Computed values

Calculations on Nb on Si's site at the Frank partial of interstitial type in Si in Fd-3m (Burgers vector 1/3⟨111⟩, line along ⟨110⟩, fault plane (111), core structure: 5/7 ring, with every atom fourfold, one defect per 15.4 Å of line) with dielectric-dependent r²SCAN hybrid on r²SCAN geometries (remark: the same calculation in r2SCAN missed its lab check) yield a binding energy to the dislocation (positive if they attract, charge 0) of 2.19 eV.